DFT results

methylated amorphous SiO2 (a model of SiOCH), with 2.8 Si-CH3 and 1.4 OH per nm², reaction O-[C3H9Si]* + Cu(dmap)2 → O-Cu(dmap)* + [C3H9Si]dmap (Cu(dmap)2 = bis(1-dimethylamino-2-propoxo)copper) at a full inhibitor layer of (dimethylamino)trimethylsilane (bound by SiMe3(NMe2) + H* → SiC3H9* + C2H7N; 0.7 per nm²), 1.45 nm² cell
functional: r2SCAN+rVV10
remark: one patch of a glass that a learned potential made; the slab may have a lower form
Bader charge of the reacting Si atom at the transition state: 3.03 e
Bader charge of the reacting Cu atom at the transition state: 1.08 e

wurtzite CoO(0001) with 5.7 bridging OH per nm² (a model of cobalt's native oxide), carrying the product of MoOF4 → MoOF3* + F*, H2 adsorbed, A = 1.40 nm² per cell
functional: transition-state theory on rev-vdW-DF2//r2SCAN+rVV10
remark: not checked against measurements; the precursor's own reaction is doubtful; this method nearly closes the oxide's gap
log10 of the rate constant of molecular desorption in s⁻¹ (150 °C): 12.9
log10 of the rate constant of molecular desorption in s⁻¹ (250 °C): 12.9
log10 of the rate constant of molecular desorption in s⁻¹ (350 °C): 12.9
log10 of the rate constant of molecular desorption in s⁻¹ (450 °C): 12.9

hydroxylated rutile SnO2(110), with 4.7 terminal OH and 4.7 bridging OH per nm², tricarbonyl(2,3-dimethylbutadiene)ruthenium adsorbed, A = 1.29 nm² per cell
functional: rev-vdW-DF2//r2SCAN+rVV10
remark: not checked against measurements; sensitive to the slab's thickness
molecular adsorption energy (negative if bound): -0.53 eV

amorphous HfO2 with 6.7 OH per nm², reaction O-H* + HfCl4 → O-HfCl3* + HCl at a full inhibitor layer of p-toluidine (bound by toluidine + OH* → C7H8N* + H2O; 4.2 per nm²), 1.19 nm² cell, gas at 10 Pa
functional: transition-state theory on HSE06-D3(BJ)//r2SCAN+rVV10
remark: not checked against measurements; an unconfirmed saddle; one patch of a glass that a learned potential made; other bonds change too; with estimated vibrations
log10 of the rate constant of the reaction from the adsorbed state in s⁻¹ (250 °C): -2.7

hydroxylated (0001) face of hexagonal La2O3 at an areal OH density of 10.0 nm⁻², reaction HfCl4 → HfCl3* + Cl* at a full inhibitor layer of butanethiol (bound by BuSH + OH* → C4H9S* + H2O; 5.8 per nm²), less one molecule per cell,, 1.20 nm² surface unit cell, gas-phase pressure of 10 Pa
functional: transition-state theory on ωB97M-V//r2SCAN+rVV10
remark: not checked against measurements; from a constrained structure, not a true saddle; other bonds change too; the inhibitors move aside, over an unknown barrier; the product can fall back, so it assumes a further step that takes 1 s; the slab has a lower form; the surface has many forms, and lower ones may exist; the top may be a constrained point on the way into the layer; with estimated vibrations
log10 of the net rate per site in s⁻¹, ignoring competing reactions (150 °C): 1.4
log10 of the net rate per site in s⁻¹, ignoring competing reactions (250 °C): -0.2
log10 of the net rate per site in s⁻¹, ignoring competing reactions (350 °C): -2.3

amorphous WO3 with 4.1 OH per nm² (a model of tungsten's native oxide), reaction C4H10O3P* + H* → BuPO3H2 at a full inhibitor layer of butylphosphonic acid (bound by BuPO3H2 + OH* → PC4H10O3* + H2O; 1.4 per nm²), 1.46 nm² cell
functional: rev-vdW-DF2//r2SCAN+rVV10
remark: r2SCAN+rVV10 missed its lab check on layers' densities and losses; one patch of a glass that a learned potential made; the reference surface relaxed to a lower form
activation barrier: 0.15 eV
reaction energy (to the adsorbed products): 0.14 eV
reaction energy (to the separated products): 2.37 eV
desorption energy of the gaseous product: 2.24 eV

W(110), with half a layer of O in threefold hollows (2×1), reaction [C4H9S]* + Ru(EtCp)2 → EtCp* + [C4H9S]Ru(EtCp) (Ru(EtCp)2 = bis(ethylcyclopentadienyl)ruthenium) at a full inhibitor layer of butanethiol (bound by BuSH → C4H9S* + ½ H2; 5.3 per nm²), 1.70 nm² cell, gas at 10 Pa
functional: transition-state theory on r2SCAN+rVV10
remark: not checked against measurements; an inhibitor lifts off the surface, over an unknown barrier; from a constrained structure, not a true saddle; with estimated vibrations
log10 of the prefactor of the reaction from the adsorbed state in s⁻¹ (250 °C): 13.5
log10 of the rate constant of the reaction from the adsorbed state in s⁻¹ (250 °C): -51.8

bare Cu(111), reaction [C7H8N]* + Ru(EtCp)2 → EtCp* + [C7H8N]Ru(EtCp) (Ru(EtCp)2 = bis(ethylcyclopentadienyl)ruthenium) at a full inhibitor layer of p-toluidine (bound by toluidine → C7H8N* + ½ H2; 4.0 per nm²), 1.48 nm² cell
functional: optB88-vdW//r2SCAN+rVV10
remark: not checked against measurements; a higher saddle may lie on the way; a surface atom is drawn up, over an unknown barrier; an inhibitor lifts off the surface, over an unknown barrier; from a constrained structure, not a true saddle; the products lie above the transition state
transition-state energy (relative to the separated reactants): 3.08 eV

Si0.5Ge0.5(100)-(2×1), with one H on each dimer atom, reaction Si3H8 → SiH(SiH3)2* + H* (opening one of the surface's Si-Ge bonds), 1.22 nm² cell
functional: HSE06-D3(BJ)//r2SCAN+rVV10
remark: r2SCAN+rVV10 missed its lab check on barriers; one random arrangement of the alloy
activation barrier (from the adsorbed state): 2.10 eV
transition-state energy (relative to the separated reactants): 1.41 eV

Ru (0001), bare, reaction RuO4 → RuO3* + O* at a full inhibitor layer of benzenethiol (bound by PhSH → C6H5S* + ½ H2; 1.9 per nm²), A = 1.57 nm² per cell
functional: r2SCAN+rVV10
remark: an unconfirmed saddle; the inhibitors move aside, over an unknown barrier
reacting Ru-O distance at the transition state (shorter of two): 2.14 Å
reacting Ru-O distance at the transition state (longer of two): 2.62 Å

bare NiAl(110), reaction Ru(EtCp)2 → C14H17Ru* + H* (by C-H scission; Ru(EtCp)2 = bis(ethylcyclopentadienyl)ruthenium) at a full inhibitor layer of aniline (bound by aniline → C6H6N* + ½ H2; 4.3 per nm²), less one molecule per cell,, 0.92 nm² cell, gas at 10 Pa
functional: transition-state theory on r2SCAN+rVV10
remark: not checked against measurements; with estimated vibrations
log10 of the reverse rate constant in s⁻¹ (250 °C): 1.2
log10 of the reaction probability per collision (250 °C): -14.7

bare Pt(111), reaction MoO2Cl2 → MoO2Cl* + Cl* at a full inhibitor layer of pyridine (bound by pyridine → C5H4N* + ½ H2; 4.2 per nm²), less one molecule per cell,, 1.67 nm² cell
functional: r2SCAN+rVV10
reacting Mo-Cl distance at the transition state: 2.56 Å
reacting Mo-Pt distance at the transition state: 2.53 Å
reacting Cl-Pt distance at the transition state: 3.44 Å

Cu2O(100) with 5.6 bridging OH per nm² (a model of copper's native oxide), reaction butanal → butanal* (bound by its C and its O, with one of the surface's OH pulled off it and onto the C), 1.43 nm² cell
functional: r2SCAN+rVV10
remark: not checked against measurements
reaction energy (from the separated reactants to the adsorbed products): -0.97 eV

Mo (110), bare, reaction [C4H9S]* + InMe3 → Me* + [C4H9S]InMe2* (InMe3 = trimethylindium) at a full inhibitor layer of butanethiol (bound by BuSH → C4H9S* + ½ H2; 5.9 per nm²), less one molecule per cell,, A = 1.54 nm² per cell
functional: optB88-vdW//r2SCAN+rVV10
remark: not checked against measurements; from a constrained structure, not a true saddle; the top may be a constrained point on the way into the layer
transition-state energy (relative to the separated reactants): 0.21 eV

β-Si3N4(0001) surface with 6.0 Cl atoms and 6.0 NH groups per nm², reaction N-H* + RuO4 → N-RuO3(OH)*, 1.50 nm² surface unit cell, gas-phase pressure of 10 Pa
functional: transition-state theory on HSE06-D3(BJ)//r2SCAN+rVV10
remark: r2SCAN+rVV10 missed its lab check on sticking probabilities; the product can fall back, so it assumes a further step that takes 1 s; with estimated vibrations
log10 of the net rate per site in s⁻¹, ignoring competing reactions (150 °C): -47.8
log10 of the net rate per site in s⁻¹, ignoring competing reactions (250 °C): -41.0
log10 of the net rate per site in s⁻¹, ignoring competing reactions (350 °C): -36.3
log10 of the net rate per site in s⁻¹, ignoring competing reactions (450 °C): -32.9

bare Cu(111) versus methylated amorphous SiO2 (a model of SiOCH), with 2.8 Si-CH3 and 1.4 OH per nm², initial uptake of (benzene)(1,3-cyclohexadiene)ruthenium with no inhibitor, precursor at 10 Pa
functional: transition-state theory on rev-vdW-DF2//r2SCAN+rVV10 (no better than guessing on published processes)
remark: this method missed its lab check on sticking probabilities; first steps on ideal surfaces, not a film's selectivity; one patch of a glass that a learned potential made; the limits are for a further step that takes 1 s or no time; the slab may have a lower form; this approach missed its lab check on selectivity; uptake on Cu(111) may be too high; uptake on SiOCH may be too low
lower limit of log10 of the uptake rate on Cu(111) over that on SiOCH (150 °C): 4.1
lower limit of log10 of the uptake rate on Cu(111) over that on SiOCH (250 °C): 3.7
lower limit of log10 of the uptake rate on Cu(111) over that on SiOCH (350 °C): 3.4
upper limit of log10 of the uptake rate on Cu(111) over that on SiOCH (150 °C): 7.5
upper limit of log10 of the uptake rate on Cu(111) over that on SiOCH (250 °C): 8.9
upper limit of log10 of the uptake rate on Cu(111) over that on SiOCH (350 °C): 9.9

a-Al2O3 slab with 7.2 surface OH per nm², reaction O-H* + Ru(acac)2(CO)2 → O-Ru(acac)(CO)2* + Hacac (Ru(acac)2(CO)2 = bis(acetylacetonato)dicarbonylruthenium), A = 2.22 nm² per cell
functional: r2SCAN+rVV10
remark: not checked against measurements; one patch of a glass that a learned potential made; the slab has a lower form
reaction energy (from the separated reactants to the adsorbed products): -0.65 eV
reaction energy (from the separated reactants to the separated products): 0.96 eV
desorption energy of the gaseous product: 1.61 eV

bare cubic TaN(100), distorted, reaction MoO2Cl2 → MoO2Cl* + Cl* at a full inhibitor layer of pyridine (bound by pyridine → C5H4N* + ½ H2; 5.2 per nm²), less one molecule per cell,, 1.54 nm² cell
functional: optB88-vdW//r2SCAN+rVV10
remark: not checked against measurements; its electronic state is in doubt; the ideal slab's distortion is peculiar to this cell
reaction energy (from the separated reactants to the adsorbed products): -2.85 eV

amorphous MoO3 with 4.1 OH per nm² (a model of molybdenum's native oxide), carrying the product of O-H* + MoO2(acac)2 → O-MoO2(acac)* + Hacac, H2 adsorbed, A = 1.46 nm² per cell
functional: r2SCAN+rVV10
remark: not checked against measurements; one patch of a glass that a learned potential made; the precursor's own reaction is doubtful
molecular adsorption energy (negative if bound): -0.08 eV

Ru(0001) surface covered by disordered RuO2 with 3.8 OH/nm² (Ru native-oxide model), MoCl5 adsorbed on a full inhibitor layer of acetylacetone (enol) (bound by Hacac + OH* → C5H7O2* + H2O; 2.5 per nm²), A = 1.57 nm² per cell
functional: rev-vdW-DF2//r2SCAN+rVV10
remark: not checked against measurements; includes a rearrangement of the surface; its electronic state is in doubt; one patch of a glass that a learned potential made
molecular adsorption energy (negative if bound): -1.58 eV

O-terminated TiN(111) (a complete O layer on the sites of the next N layer, H on a third of the O) carrying the product of O-H* + MoF6 → O-MoF5* + HF, H2 adsorbed, A = 0.93 nm² per cell
functional: r2SCAN+rVV10
shortest distance from the molecule's H to the surface's H: 2.06 Å
net Bader charge of the adsorbed molecule: 0.01 e

Co (0001), bare, reaction CoCp(CO)2 → C7H4CoO2* + H* (by C-H scission; CoCp(CO)2 = dicarbonyl(cyclopentadienyl)cobalt), A = 0.84 nm² per cell
functional: RPBE//r2SCAN+rVV10
remark: not checked against measurements; other bonds change too
reaction energy (from the separated reactants to the adsorbed products, with the surface annealed): 0.33 eV

Ir (111), bare, reaction Hf(NMe2)4 → C8H23HfN4* + H* (by C-H scission; Hf(NMe2)4 = tetrakis(dimethylamido)hafnium) at a full inhibitor layer of (dimethylamino)trimethylsilane (bound by SiMe3(NMe2) → SiC5H14N* + ½ H2; 1.9 per nm²), less one molecule per cell,, 1.59 nm² surface unit cell, gas-phase pressure of 10 Pa
functional: transition-state theory on r2SCAN+rVV10
remark: not checked against measurements; with estimated vibrations
Arrhenius activation energy of the reaction from the adsorbed state (250 °C): 0.79 eV
log10 of the prefactor of the reaction from the adsorbed state in s⁻¹ (250 °C): 13.1
log10 of the rate constant of the reaction from the adsorbed state in s⁻¹ (250 °C): 5.5
log10 of the reverse rate constant in s⁻¹ (250 °C): 7.0
log10 of the reaction probability per collision (250 °C): 0.0

hydroxylated monoclinic ZrO2(-111), with 4.5 bridging OH per nm², carrying the product of Ru(C6H6)(chd) → Ru(C6H6)* + chd, reaction Ru(C6H6)* + H2 → RuH(C6H6·H)*, A = 1.33 nm² per cell
functional: rev-vdW-DF2//r2SCAN+rVV10
remark: not checked against measurements; a lower path may exist
activation barrier (from the adsorbed state): 0.52 eV
transition-state energy (relative to the separated reactants): 0.38 eV